Calculated properties

[r²SCAN] Y₄Mg₃Rh₂ (P2/m): unscreened plasma energy of free electrons = 3.14 eV, least unscreened plasma energy over polarisations = 2.84 eV, lowest plasmon = 12.05 eV, plasmonic quality −ε1/ε2 at 633 nm = 0.34, sunlight absorbed by an opaque piece = 40 %, daylight through a 10 nm film = 31 %
[r²SCAN] MoAl₅ (R3̄c): unscreened plasma energy of free electrons = 3.97 eV, least unscreened plasma energy over polarisations = 3.87 eV, lowest plasmon = 18.12 eV, sunlight absorbed by an opaque piece = 46 %, daylight through a 10 nm film = 17 %, width of hyperbolic range = 0.00 eV
[r²SCAN] BaAuZn₂Ga (Imm2): unscreened plasma energy of free electrons = 4.44 eV, least unscreened plasma energy over polarisations = 4.15 eV, lowest plasmon = 10.60 eV, plasmonic quality −ε1/ε2 at 633 nm = 0.78, sunlight absorbed by an opaque piece = 34 %, daylight through a 10 nm film = 28 %
[r²SCAN] LaPt₄Al (Cmmm): unscreened plasma energy of free electrons = 4.41 eV, least unscreened plasma energy over polarisations = 4.30 eV, plasmonic quality −ε1/ε2 at 633 nm = 0.20, sunlight absorbed by an opaque piece = 38 %, daylight through a 10 nm film = 23 %, width of hyperbolic range = 0.00 eV
[r²SCAN] Hf₄CuGa₃ (Pmm2): unscreened plasma energy of free electrons = 3.87 eV, least unscreened plasma energy over polarisations = 2.90 eV, lowest plasmon = 15.46 eV, plasmonic quality −ε1/ε2 at 633 nm = 0.33, sunlight absorbed by an opaque piece = 46 %, daylight through a 10 nm film = 42 %
[r²SCAN] Sc₃CuN (Imma): unscreened plasma energy of free electrons = 2.51 eV, least unscreened plasma energy over polarisations = 2.27 eV, lowest plasmon = 12.78 eV, sunlight absorbed by an opaque piece = 56 %, daylight through a 10 nm film = 34 %, width of hyperbolic range = 0.00 eV
[r²SCAN] Sc₂InGe₂ (P4/mbm): unscreened plasma energy of free electrons = 3.36 eV, least unscreened plasma energy over polarisations = 3.18 eV, lowest plasmon = 15.02 eV, sunlight absorbed by an opaque piece = 44 %, daylight through a 10 nm film = 18 %, width of hyperbolic range = 0.00 eV
[r²SCAN] Rb₂LaNb₂O₇ (Cmcm): unscreened plasma energy of free electrons = 2.38 eV, least unscreened plasma energy over polarisations = 0.03 eV, lowest plasmon = 1.49 eV, interband onset = 0.69 eV, width of clear window above plasmon = 3.03 eV, sunlight absorbed by an opaque piece = 78 %